Relaxed structures from a DFT study of these cases:
- an N vacancy with added O near the interface of SiO2 on Si3N4
- an N vacancy near the interface of SiO2 on Si3N4

They can include metastable forms and reference structures, such as a clean host or a free molecule. Learned potentials proposed many of the starting structures, and made any amorphous part.

A periodic cell (H11N80O76Si97, net moment 1 μB), relaxed in r2SCAN:
264
Lattice="11.3 0 0 0 11.3 0 0.0291 0.0511 25.4063" pbc="T T T"
O 6.299 10.151 0.134
Si 6.867 8.631 0.236
N 1.792 6.473 0.336
Si 3.209 9.735 0.303
O 10.503 10.591 0.309
O 9.005 5.894 0.358
N 10.715 7.866 0.418
Si 9.624 2.257 0.677
O 4.993 5.93 0.78
N 4.183 8.37 0.808
O 11.077 2.951 0.927
N 1.669 9.27 0.869
Si 1.148 2.02 1.046
Si 6.124 4.806 1.071
N 3.77 11.152 1.083
N 8.296 3.103 1.283
Si 3.475 3.834 1.316
Si 5.504 10.919 1.278
Si 10.008 6.617 1.402
N 6.261 1.047 1.612
O 2.552 2.542 1.66
N 5.085 3.52 1.716
N 9.256 0.87 1.814
N 6.626 7.972 1.823
Si 10.616 11.129 1.873
N 11.203 5.508 1.996
Si 1.525 6.134 1.958
Si 7.771 1.601 2.07
N 0.671 0.886 2.208
N 2.716 4.965 2.333
N 7.108 5.289 2.422
Si 5.027 8.42 2.369
Si 1.299 9.193 2.568
Si 5.513 2.165 2.721
Si 8.033 3.899 2.796
N 10.975 9.772 2.845
N 5.2 10.06 2.796
Si 7.391 6.931 2.947
N 9.148 7.111 2.894
H 10.262 9.056 2.94
Si 3.75 11.024 2.88
N 1.473 7.544 3.072
N 7.072 2.554 3.409
Si 10.977 4.615 3.449
H 3.618 6.891 3.466
N 2.377 10.184 3.505
N 4.299 1.271 3.627
N 0.876 3.425 3.737
N 9.489 3.845 3.731
N 4.401 7.488 3.684
Si 0.702 1.693 3.825
Si 2.381 4.243 3.848
H 9.715 1.856 4.09
N 10.458 1.275 4.445
Si 9.654 6.719 4.533
N 11.158 5.995 4.639
N 6.822 7.38 4.579
N 2.413 5.668 4.733
Si 1.339 6.919 4.723
N 1.951 1.138 4.902
N 3.431 3.522 4.992
Si 3.518 1.859 5.104
N 8.436 5.549 5.112
Si 1.886 10.71 5.094
H 7.41 2.451 5.207
Si 5.238 7.208 5.157
Si 9.027 4.013 5.453
N 0.32 10.399 5.669
Si 10.274 0.302 5.78
N 9.261 7.776 5.849
Si 7.782 6.839 5.922
N 8.065 2.698 5.96
Si 3.304 4.984 5.963
N 4.865 5.662 6.021
N 1.845 7.695 6.215
N 3.068 10.135 6.232
N 8.912 10.676 6.286
H 10.855 4.985 6.367
H 5.551 10.672 6.4
N 5.062 8.271 6.558
N 4.17 1.527 6.681
N 10.173 4.29 6.65
Si 3.349 8.517 6.799
Si 9.287 9.076 6.902
Si 4.282 11.123 6.96
N 10.731 0.844 7.313
N 2.274 5.161 7.376
Si 5.792 5.264 7.432
N 7.003 6.548 7.4
Si 0.354 10.631 7.376
Si 7.466 2.477 7.551
N 6.06 3.535 7.643
Si 1.821 6.786 7.745
N 7.695 9.156 7.766
Si 7.985 10.892 7.77
N 6.793 0.858 7.92
Si 6.327 8.13 7.861
N 10.753 9.281 7.957
N 1.627 0.198 8.15
Si 4.668 2.545 8.083
Si 10.248 3.787 8.244
N 0.581 3.148 8.273
N 3.162 7.68 8.328
Si 0.525 1.484 8.414
N 8.923 2.706 8.511
Si 1.951 4.054 8.636
N 4.215 10.831 8.689
N 3.26 3.079 8.882
N 4.904 5.535 8.851
N 0.578 6.941 8.95
Si 5.654 0.366 9.237
N 8.859 11.178 9.227
Si 0.233 8.597 9.306
Si 4.293 7.005 9.447
Si 2.594 10.954 9.436
N 5.613 8.142 9.472
Si 9.4 1.475 9.619
N 10.215 4.846 9.593
H 5.27 4.971 9.61
N 5.096 1.857 9.702
N 1.691 9.535 9.873
N 11.086 1.267 9.981
H 9.361 4.826 10.131
N 1.701 4.812 10.178
Si 0.239 5.726 10.213
N 6.439 10.669 10.338
Si 3.569 2.285 10.417
N 2.417 0.979 10.672
Si 8.021 11.219 10.712
N 10.893 8.683 10.895
Si 5.857 9.136 10.853
N 8.437 1.613 11.017
N 3.856 6.474 11.038
H 8.785 7.043 11.048
Si 0.651 0.857 11.383
Si 2.923 5 11.365
Si 1.167 9.203 11.471
N 3.686 3.46 11.714
N 11.152 6.242 11.848
Si 9.963 7.539 11.773
O 7.041 8.746 11.933
N 4.438 9.158 11.902
Si 3.749 7.621 12.315
N 0.945 10.668 12.286
N 8.636 10.806 12.283
N 2.022 7.996 12.403
Si 9.076 1.205 12.534
N 10.795 1.595 12.61
O 2.224 5.4 12.793
O 5.64 4.731 12.921
Si 1.139 6.598 12.943
Si 7.39 9.953 13.02
O 6.021 10.913 13.024
Si 4.59 3.492 13.234
N 9.613 8.18 13.321
Si 4.581 10.21 13.317
O 5.506 2.188 13.517
H 10.175 9.006 13.507
O 3.267 11.138 13.513
O 8.166 1.718 13.777
N 4.657 7.047 13.751
Si 1.705 10.745 13.807
Si 6.017 5.963 13.902
O 7.465 6.758 13.889
Si 0.154 1.898 14.136
O 1.286 3.043 14.137
O 0.829 6.873 14.524
Si 8.413 7.955 14.518
O 0.908 0.55 14.644
Si 6.74 1.86 14.576
O 3.675 3.701 14.615
O 1.552 9.416 14.683
N 7.548 9.447 14.652
N 4.828 9.547 14.903
O 10.357 2.286 15.237
Si 4.519 7.91 15.247
O 6.2 5.17 15.317
O 6.4 0.515 15.448
Si 2.3 3.268 15.396
Si 1.538 8.008 15.462
Si 6.274 10.199 15.62
O 3.054 7.601 15.84
O 9.127 7.774 15.957
O 2.46 1.854 16.235
O 5.646 7.407 16.329
O 1.547 4.339 16.422
Si 6.348 5.976 16.708
Si 10.294 2.026 16.823
O 10.52 5.776 16.808
O 0.821 8.235 16.884
O 8.783 1.59 17.129
Si 9.326 6.785 17.22
O 6.145 9.954 17.231
O 0.108 0.959 17.272
O 7.847 6.096 17.32
Si 1.717 0.89 17.366
Si 0.253 4.672 17.396
O 1.992 10.567 17.478
O 10.637 3.368 17.625
O 5.491 5.142 17.753
Si 1.229 9.252 18.096
O 4.704 2.798 18.361
Si 7.998 1.793 18.522
O 7.298 3.254 18.593
O 9.695 7.501 18.644
Si 5.848 10.773 18.603
O 6.863 0.698 18.657
O 2.28 1.578 18.727
Si 5.821 3.915 18.735
O 11.105 9.71 18.728
O 4.397 0.172 18.756
O 0.66 5.156 18.873
Si 3.846 1.653 19.125
O 2.104 8.401 19.192
Si 9.995 8.84 19.533
O 9.08 1.478 19.673
O 8.573 9.566 19.759
O 6.048 9.845 19.923
O 5.748 4.614 20.184
O 3.847 6.562 20.201
Si 0.761 4.987 20.48
Si 2.52 7.474 20.478
O 3.945 2.122 20.667
O 1.854 3.814 20.703
Si 7.385 9.843 20.844
O 1.331 6.448 20.945
O 10.62 8.738 21.041
Si 4.846 5.613 21.081
Si 8.987 0.991 21.215
O 10.666 4.553 21.253
Si 3.142 3.248 21.503
O 7.68 11.332 21.47
O 10.253 0.062 21.592
O 2.901 8.461 21.717
O 8.967 2.417 21.989
O 3.994 4.549 21.97
O 5.8 6.539 21.974
O 7.279 8.718 22.006
Si 10.847 9.956 22.123
Si 10.046 3.559 22.425
O 1.125 10.263 22.356
O 2.659 2.458 22.802
Si 6.815 7.411 22.872
O 11.282 2.681 22.966
Si 2.195 9.207 22.956
O 8.098 6.499 23.275
O 10.13 9.462 23.482
Si 1.399 2.934 23.663
O 9.329 4.332 23.663
O 1.442 4.617 23.733
O 1.276 8.146 23.78
O 3.669 6.551 23.992
O 3.221 9.831 24.057
Si 8.333 5.363 24.423
N 6.107 7.794 24.385
Si 2.532 5.505 24.566
H 9.528 1.828 24.71
O 1.488 1.875 24.891
O 6.918 4.77 25.005
Si 4.697 7.173 25.123
Si 9.958 9.27 25.073
O 3.349 4.241 25.173
O 8.439 8.889 25.341
Si 1.071 7.991 25.372

A periodic cell (H11N80O76Si97, net moment 1 μB), relaxed in r2SCAN:
264
Lattice="11.3 0 0 0 11.3 0 0.0291 0.0511 25.4063" pbc="T T T"
O 6.311 10.152 0.121
Si 6.876 8.63 0.23
N 1.801 6.473 0.322
Si 3.222 9.743 0.292
O 10.506 10.597 0.316
O 9.001 5.914 0.367
N 10.728 7.871 0.415
Si 9.643 2.262 0.681
O 4.993 5.936 0.787
N 4.193 8.377 0.799
O 11.1 2.954 0.918
N 1.681 9.277 0.856
Si 1.165 2.018 1.054
Si 6.127 4.816 1.084
N 3.787 11.16 1.069
N 8.317 3.112 1.282
Si 3.487 3.835 1.315
Si 5.521 10.927 1.266
Si 10.02 6.626 1.403
N 6.28 1.055 1.602
O 2.569 2.543 1.665
N 5.097 3.526 1.719
N 9.273 0.88 1.824
N 6.637 7.975 1.816
Si 1.538 6.141 1.948
Si 10.628 11.135 1.88
N 11.216 5.516 1.986
Si 7.787 1.61 2.068
N 0.683 0.891 2.215
N 2.726 4.972 2.321
N 7.118 5.297 2.427
Si 5.04 8.428 2.362
Si 1.315 9.202 2.558
Si 5.531 2.169 2.716
Si 8.049 3.908 2.795
N 10.992 9.775 2.844
N 5.217 10.069 2.783
Si 7.408 6.941 2.945
N 9.165 7.122 2.891
H 10.28 9.058 2.94
Si 3.767 11.033 2.868
N 1.493 7.552 3.057
N 7.088 2.561 3.405
Si 10.995 4.625 3.442
H 3.641 6.898 3.47
N 2.393 10.196 3.49
N 4.319 1.276 3.617
N 0.894 3.437 3.732
N 9.507 3.858 3.724
N 4.421 7.502 3.682
Si 0.72 1.707 3.829
Si 2.399 4.255 3.84
H 9.732 1.864 4.098
N 10.481 1.293 4.456
Si 9.676 6.728 4.529
N 11.181 6.007 4.628
N 6.848 7.395 4.574
N 2.439 5.682 4.72
Si 1.363 6.932 4.711
N 1.977 1.153 4.892
N 3.456 3.537 4.976
Si 3.543 1.873 5.093
N 8.457 5.559 5.11
Si 1.912 10.725 5.083
H 7.443 2.453 5.208
Si 5.265 7.224 5.153
Si 9.053 4.023 5.448
N 0.35 10.419 5.664
Si 10.308 0.322 5.794
N 9.289 7.785 5.842
Si 3.334 4.998 5.948
Si 7.808 6.854 5.918
N 8.104 2.701 5.955
N 4.893 5.679 6.012
N 1.873 7.711 6.201
N 3.107 10.149 6.201
H 5.605 10.709 6.27
N 8.95 10.683 6.28
H 10.887 4.995 6.356
N 10.205 4.301 6.639
N 5.092 8.291 6.552
N 4.215 1.541 6.657
Si 3.378 8.539 6.786
Si 9.325 9.085 6.894
Si 4.354 11.128 6.896
N 10.762 0.848 7.335
N 2.303 5.175 7.359
Si 5.825 5.276 7.422
N 7.029 6.566 7.395
Si 0.392 10.644 7.372
Si 7.509 2.484 7.549
N 6.104 3.552 7.624
Si 1.851 6.796 7.726
N 7.73 9.165 7.762
Si 8.031 10.9 7.763
N 6.838 0.856 7.898
Si 6.356 8.147 7.854
N 10.793 9.286 7.941
N 1.664 0.197 8.141
Si 4.711 2.561 8.059
N 0.626 3.146 8.242
Si 10.29 3.778 8.224
N 3.188 7.694 8.311
Si 0.562 1.481 8.453
N 8.967 2.703 8.506
Si 1.987 4.055 8.611
N 4.292 10.8 8.61
N 4.934 5.551 8.841
N 3.312 3.107 8.869
N 0.6 6.953 8.929
Si 5.685 0.364 9.198
N 8.9 11.169 9.226
Si 0.282 8.616 9.285
Si 4.319 7.022 9.429
Si 2.67 10.947 9.398
N 5.641 8.154 9.47
Si 9.45 1.473 9.627
N 10.226 4.869 9.563
H 5.289 4.979 9.599
N 5.161 1.871 9.658
N 1.73 9.532 9.86
N 11.127 1.32 10.021
N 1.717 4.835 10.144
H 9.457 4.672 10.188
Si 0.258 5.735 10.168
N 6.445 10.68 10.343
Si 3.625 2.259 10.383
N 2.602 0.9 10.6
Si 8.017 11.234 10.681
Si 5.897 9.149 10.846
H 8.792 7.048 10.945
N 10.897 8.714 10.871
N 8.385 1.621 10.965
N 3.863 6.5 11.02
Si 2.929 5.013 11.326
Si 0.745 1.105 11.494
Si 1.163 9.3 11.456
N 3.661 3.467 11.69
Si 9.979 7.527 11.653
N 11.153 6.266 11.825
O 7.122 8.684 11.864
N 4.513 9.169 11.926
N 8.65 10.839 12.244
Si 3.753 7.644 12.295
N 0.881 10.75 12.258
N 2.032 8.06 12.406
Si 8.974 1.267 12.514
N 10.586 1.697 12.682
O 2.228 5.44 12.755
Si 1.154 6.64 12.905
Si 8.009 9.51 12.948
O 5.568 4.688 12.961
O 5.827 11.215 13
N 9.394 8.266 13.214
Si 4.425 3.533 13.269
Si 4.542 10.248 13.306
O 7.852 1.708 13.625
H 10.166 8.829 13.589
O 3.163 11.029 13.603
O 5.242 2.235 13.715
N 4.64 7.035 13.742
Si 1.56 10.791 13.8
Si 6.378 1.154 13.941
Si 5.936 5.903 13.942
O 7.434 6.644 13.937
Si 11.312 1.975 14.148
O 1.09 3.176 14.251
O 0.731 6.909 14.466
O 0.833 0.646 14.625
O 3.509 3.805 14.626
Si 8.345 7.804 14.616
N 7.591 9.358 14.63
O 1.229 9.469 14.674
N 4.89 9.539 14.853
Si 4.478 7.933 15.205
O 10.214 2.274 15.294
O 6.41 0.457 15.407
Si 2.179 3.31 15.444
O 6.099 5.147 15.376
Si 1.42 8.059 15.417
Si 6.312 10.141 15.6
O 2.971 7.734 15.714
O 9.221 7.662 15.933
O 2.386 1.871 16.238
O 5.543 7.407 16.342
O 1.514 4.363 16.54
Si 6.244 5.983 16.748
Si 10.243 1.972 16.864
O 10.417 5.66 16.883
O 0.783 8.175 16.892
O 8.741 1.53 17.193
O 6.205 9.939 17.218
O 0.062 0.884 17.26
Si 1.671 0.854 17.345
O 7.754 6.165 17.322
Si 9.287 6.728 17.276
O 1.964 10.523 17.445
Si 0.199 4.615 17.491
O 10.646 3.272 17.718
O 5.42 5.153 17.815
Si 1.211 9.211 18.088
O 4.665 2.771 18.353
Si 7.952 1.788 18.563
O 7.254 3.255 18.573
Si 5.841 10.747 18.594
O 4.376 0.129 18.713
O 6.814 0.699 18.712
O 2.248 1.516 18.715
O 9.654 7.485 18.665
O 11.091 9.676 18.726
Si 5.77 3.891 18.752
O 0.571 5.166 18.948
Si 3.814 1.607 19.105
O 2.086 8.359 19.187
Si 9.978 8.832 19.547
O 9.021 1.51 19.732
O 8.561 9.57 19.758
O 6.036 9.815 19.911
O 5.721 4.565 20.212
O 3.836 6.534 20.219
Si 0.736 4.975 20.543
Si 2.511 7.454 20.491
O 3.912 2.082 20.647
O 1.831 3.793 20.71
Si 7.368 9.824 20.846
O 1.331 6.432 20.993
O 10.605 8.73 21.05
Si 4.827 5.579 21.104
Si 8.955 0.981 21.258
O 10.649 4.538 21.32
Si 3.121 3.211 21.497
O 7.656 11.303 21.495
O 10.234 0.053 21.591
O 2.902 8.466 21.705
O 3.969 4.512 21.98
O 5.795 6.501 21.986
O 7.272 8.681 21.988
O 8.948 2.39 22.062
Si 10.844 9.954 22.126
O 1.124 10.264 22.341
Si 10.037 3.531 22.482
O 2.647 2.416 22.795
Si 6.814 7.383 22.872
Si 2.198 9.213 22.947
O 11.28 2.652 23.001
O 8.1 6.473 23.271
O 10.136 9.465 23.488
Si 1.407 2.91 23.676
O 9.335 4.313 23.719
O 1.455 4.595 23.732
O 1.282 8.151 23.77
O 3.68 6.542 23.986
O 3.228 9.838 24.044
Si 8.333 5.36 24.444
N 6.114 7.786 24.382
Si 2.542 5.496 24.56
H 9.54 1.815 24.722
O 1.514 1.855 24.903
O 6.915 4.774 25.017
Si 4.701 7.172 25.122
Si 9.967 9.275 25.081
O 3.364 4.235 25.169
O 8.448 8.886 25.334
Si 1.083 7.995 25.364

A periodic cell (H11N80O76Si97, charge -1), relaxed in r2SCAN:
264
Lattice="11.3 0 0 0 11.3 0 0.0291 0.0511 25.4063" pbc="T T T"
O 6.315 10.148 0.103
Si 6.879 8.626 0.219
N 1.805 6.473 0.311
Si 3.225 9.742 0.279
O 10.504 10.594 0.312
O 8.997 5.925 0.361
N 10.732 7.869 0.405
Si 9.652 2.261 0.676
O 4.994 5.936 0.778
N 4.198 8.377 0.785
N 1.685 9.277 0.843
O 11.11 2.954 0.902
Si 1.171 2.014 1.047
N 3.794 11.16 1.048
Si 6.129 4.818 1.081
Si 5.528 10.928 1.248
N 8.327 3.116 1.27
Si 3.491 3.834 1.302
Si 10.024 6.627 1.399
N 6.288 1.057 1.578
O 2.578 2.539 1.648
N 5.101 3.525 1.704
N 9.279 0.882 1.819
N 6.643 7.972 1.804
Si 1.542 6.141 1.939
Si 10.632 11.134 1.878
N 11.221 5.514 1.973
Si 7.792 1.613 2.055
N 0.686 0.89 2.205
N 2.728 4.969 2.303
N 7.123 5.297 2.418
Si 5.047 8.429 2.352
Si 1.325 9.201 2.551
Si 5.536 2.167 2.699
Si 8.058 3.909 2.788
N 11 9.772 2.836
N 5.226 10.071 2.762
Si 7.416 6.942 2.941
N 9.172 7.123 2.882
H 10.288 9.057 2.946
Si 3.774 11.035 2.852
N 1.501 7.551 3.046
N 7.091 2.561 3.385
Si 11.004 4.625 3.433
H 3.648 6.904 3.467
N 2.402 10.199 3.471
N 4.326 1.275 3.59
N 0.902 3.434 3.714
N 9.516 3.858 3.711
N 4.432 7.505 3.671
Si 0.728 1.704 3.828
Si 2.407 4.252 3.826
H 9.74 1.854 4.124
N 10.497 1.282 4.462
Si 9.687 6.726 4.524
N 11.193 6.004 4.611
N 6.859 7.399 4.563
N 2.448 5.678 4.703
Si 1.375 6.929 4.708
N 1.994 1.153 4.869
N 3.474 3.537 4.947
Si 3.557 1.874 5.075
N 8.466 5.56 5.098
Si 5.275 7.232 5.149
Si 1.929 10.725 5.077
H 7.467 2.444 5.185
Si 9.066 4.024 5.443
N 0.38 10.422 5.674
Si 10.34 0.318 5.816
N 9.307 7.782 5.833
N 8.13 2.689 5.927
Si 3.347 4.994 5.934
Si 7.821 6.859 5.911
N 4.899 5.688 5.992
H 5.622 10.732 6.097
N 1.889 7.699 6.193
N 3.121 10.143 6.178
N 8.982 10.67 6.274
H 10.901 4.994 6.365
N 5.107 8.3 6.539
N 4.241 1.536 6.617
N 10.217 4.296 6.632
Si 3.391 8.539 6.787
Si 4.41 11.115 6.821
Si 9.36 9.078 6.897
N 2.322 5.146 7.344
N 10.79 0.835 7.355
Si 5.837 5.271 7.399
N 7.036 6.565 7.379
Si 0.432 10.648 7.394
Si 7.516 2.469 7.518
N 6.116 3.552 7.552
Si 1.871 6.771 7.717
N 7.751 9.153 7.748
N 6.857 0.833 7.831
Si 8.055 10.891 7.751
Si 6.368 8.149 7.851
N 10.825 9.275 7.929
Si 4.728 2.56 8.027
N 1.682 0.198 8.202
N 0.636 3.126 8.231
Si 10.302 3.755 8.219
N 3.21 7.669 8.295
Si 0.556 1.466 8.523
N 8.959 2.698 8.486
N 4.362 10.748 8.507
Si 2.005 4.019 8.605
N 4.952 5.532 8.823
N 3.325 3.061 8.863
N 0.612 6.932 8.902
Si 5.697 0.355 9.146
N 8.89 11.166 9.23
Si 0.318 8.599 9.276
Si 4.335 6.999 9.423
Si 2.757 10.909 9.405
N 10.231 4.859 9.546
N 5.65 8.136 9.462
Si 9.421 1.481 9.637
N 5.26 1.9 9.582
H 5.29 4.939 9.573
N 1.759 9.499 9.86
N 11.075 1.365 10.059
N 1.731 4.828 10.118
Si 0.269 5.72 10.149
H 9.473 4.654 10.182
N 6.424 10.672 10.319
Si 3.716 2.189 10.375
N 2.955 0.731 10.618
Si 7.984 11.236 10.671
N 10.888 8.703 10.833
Si 5.878 9.148 10.835
N 8.312 1.628 10.941
H 8.782 7.035 10.932
N 3.867 6.483 11.007
Si 2.936 4.983 11.306
Si 1.132 9.345 11.453
Si 9.977 7.523 11.621
Si 0.621 1.347 11.653
N 3.695 3.454 11.663
N 11.151 6.26 11.799
O 7.106 8.679 11.849
N 4.498 9.149 11.914
Si 3.731 7.633 12.276
N 0.761 10.755 12.264
N 8.569 10.872 12.261
N 2.021 8.062 12.404
Si 8.834 1.309 12.521
N 10.408 1.774 12.738
O 2.222 5.431 12.725
Si 1.15 6.637 12.882
Si 7.986 9.506 12.935
O 5.556 4.646 12.998
O 5.741 11.232 12.985
N 9.381 8.271 13.186
Si 4.365 3.526 13.278
Si 4.471 10.246 13.28
O 7.697 1.776 13.597
H 10.153 8.842 13.554
O 3.084 10.98 13.622
N 4.624 7.017 13.734
O 5.098 2.21 13.81
Si 1.466 10.807 13.775
Si 6.266 1.154 13.948
Si 5.919 5.888 13.943
O 7.424 6.623 13.924
Si 11.255 2.014 14.144
O 0.974 3.259 14.334
O 0.706 6.899 14.444
O 0.77 0.675 14.628
O 3.433 3.851 14.621
Si 8.337 7.791 14.586
N 7.569 9.336 14.619
O 1.131 9.489 14.686
N 4.863 9.531 14.83
Si 4.443 7.931 15.181
O 10.16 2.271 15.322
O 6.38 0.435 15.399
O 6.087 5.159 15.392
Si 1.375 8.071 15.385
Si 2.124 3.342 15.46
Si 6.284 10.119 15.576
O 2.93 7.755 15.677
O 9.21 7.641 15.909
O 2.351 1.891 16.235
O 5.484 7.413 16.351
O 1.507 4.383 16.604
Si 6.207 6.005 16.754
Si 10.223 1.962 16.878
O 10.368 5.638 16.898
O 0.764 8.158 16.883
O 8.727 1.503 17.222
O 6.193 9.931 17.206
O 0.04 0.874 17.28
Si 1.649 0.851 17.325
O 7.713 6.203 17.339
Si 9.256 6.732 17.265
O 1.951 10.519 17.43
Si 0.165 4.612 17.511
O 10.631 3.257 17.747
O 5.397 5.16 17.825
Si 1.2 9.202 18.063
O 4.652 2.764 18.34
Si 7.93 1.783 18.575
O 7.235 3.252 18.569
Si 5.828 10.736 18.579
O 4.364 0.118 18.706
O 6.792 0.693 18.733
O 2.234 1.501 18.704
Si 5.751 3.888 18.741
O 9.633 7.498 18.651
O 11.088 9.675 18.719
O 0.514 5.185 18.97
Si 3.798 1.598 19.086
O 2.071 8.352 19.176
Si 9.969 8.837 19.531
O 8.99 1.525 19.757
O 8.557 9.585 19.753
O 6.026 9.804 19.901
O 5.703 4.549 20.21
O 3.826 6.532 20.212
Si 2.5 7.452 20.479
O 3.893 2.082 20.63
Si 0.714 4.98 20.553
O 1.808 3.792 20.703
Si 7.357 9.82 20.836
O 1.327 6.431 21.003
O 10.592 8.731 21.04
Si 4.814 5.572 21.094
Si 8.935 0.977 21.273
O 10.635 4.538 21.342
Si 3.103 3.208 21.48
O 7.64 11.292 21.508
O 10.221 0.052 21.595
O 2.898 8.468 21.691
O 3.948 4.51 21.97
O 5.788 6.489 21.978
O 7.268 8.667 21.971
O 8.935 2.38 22.092
Si 10.836 9.951 22.117
O 1.117 10.261 22.328
Si 10.029 3.522 22.497
O 2.638 2.41 22.78
Si 6.811 7.372 22.86
Si 2.194 9.212 22.934
O 11.276 2.643 23.004
O 8.097 6.46 23.258
O 10.139 9.46 23.483
Si 1.406 2.903 23.672
O 9.337 4.307 23.735
O 1.453 4.588 23.729
O 1.282 8.149 23.759
O 3.681 6.539 23.975
O 3.227 9.837 24.028
Si 8.332 5.36 24.444
N 6.116 7.78 24.37
Si 2.543 5.493 24.551
H 9.549 1.806 24.72
O 1.521 1.846 24.895
O 6.913 4.774 25.011
Si 4.702 7.17 25.112
Si 9.97 9.272 25.076
O 3.369 4.232 25.154
O 8.45 8.881 25.319
Si 1.086 7.995 25.355
